{"formula": "bare, unpassivated amorphous InGaZnO4", "case": "surface In atom (bonded to 4 O, and to Cl of the adsorbate; 1.1 Å below the adsorbate-free surface's top heavy atom) beside intact adsorbed ZnCl2, at a coverage of 0.86/nm²", "xc": "r2SCAN ΔSCF on r2SCAN+rVV10 geometries", "remark": "its lab check passed, but had no case like this; one small patch, and a learned potential made the glass; its calibration, in a metal, may not carry over", "binding energy Eb of the indium 3d5/2 level with respect to the vacuum level of the surface without adsorbates (calibrated to one measured line) [eV]": 450.53}